Computed values

With transition-state theory on r2SCAN+rVV10, we obtain for the reaction Si-C + H2S → Si-SH + H-C of one molecule with one Si-C bond in Si42C10O64 model of amorphous silicon oxycarbide containing 9 at.% carbon and no hydrogen (attack at Si bearing 2 O and 2 C, at one 2.05 Å bond selected for a low-energy TS, leaving C attached to 4 Si with its other bonds at 100°, 101° and 113° to this one) (remark: not checked against measurements; the glass is a bond-switching model; no tunnelling or back reaction) a log10 of the pre-exponential factor in s⁻¹ at 25 °C, including the zero-point contribution of 10.6, a log10 of the reaction rate constant k in s⁻¹ at 400 °C, starting from the molecular precursor state beside the bond of -4.5, a common logarithm of the rate per bond in s⁻¹ at sorption equilibrium with 1 bar of gas at 400 °C of -7.6, a log10 of the pre-exponential factor in s⁻¹ at 400 °C, including the zero-point contribution of 10.3, a log10 of the reaction rate constant k in s⁻¹ at 900 °C, starting from the molecular precursor state beside the bond of 1.7 and a common logarithm of the rate per bond in s⁻¹ at sorption equilibrium with 1 bar of gas at 900 °C of -2.4.

Calculations on the reaction Si-H + NH3 → Si-NH2 + H2 of one molecule with one Si-H bond in amorphous silicon nitride with excess silicon and 13 at.% incorporated H (SiN:H, simulated as Si52N56H16) (typical Si–H bond of 1.49 Å, attacked Si: 1 H, 2 N, 1 Si, leaving H: 1 Si) with transition-state theory on r2SCAN+rVV10 (remark: not checked against measurements; the glass is a bond-switching model; a higher saddle may lie on the way; no tunnelling or back reaction) yield a log10 of the pre-exponential factor in s⁻¹ at 25 °C, including the zero-point contribution of 14.6, a log10 of the reaction rate constant k in s⁻¹ at 400 °C, starting from the molecular precursor state beside the bond of 10.2, a common logarithm of the rate per bond in s⁻¹ at sorption equilibrium with 1 bar of gas at 400 °C of -6.3, a log10 of the pre-exponential factor in s⁻¹ at 400 °C, including the zero-point contribution of 13.9, a log10 of the reaction rate constant k in s⁻¹ at 900 °C, starting from the molecular precursor state beside the bond of 11.6 and a common logarithm of the rate per bond in s⁻¹ at sorption equilibrium with 1 bar of gas at 900 °C of -1.4.

Calculations on the reaction Si-O + HCl → Si-Cl + H-O of one molecule with one Si-O bond in amorphous Si40O70 (SiOₓ, x = 1.75) (for one 1.65 Å bond between the attacked Si (bound to 3 O, 1 Si) and the leaving O (bound to 2 Si, bond angle 135°), selected for a low-energy transition state) with transition-state theory on r2SCAN+rVV10 (remark: not checked against measurements; the glass is a bond-switching model; rough, as the saddle's unstable mode wasn't resolved; no tunnelling or back reaction) yield a log10 of the pre-exponential factor in s⁻¹ at 900 °C, including the zero-point contribution of 11.9.

With transition-state theory on r2SCAN+rVV10, we obtain for the reaction Si-O + H2S → Si-SH + H-O of one molecule with one Si-O bond in low-k organosilicate glass (SiCOH) with a 1:3 CH3:Si ratio (Si30C10O55H30 supercell) (representative scissile bond of 1.62 Å, attacked Si center 4-fold coordinated by O, departing O 2-fold by Si with a bond angle of 136°) (remark: not checked against measurements; the glass is a bond-switching model; the highest of 2 saddles; rough, as the saddle's unstable mode wasn't resolved; no tunnelling or back reaction) a log10 of the pre-exponential factor in s⁻¹ at 900 °C, including the zero-point contribution of 10.7.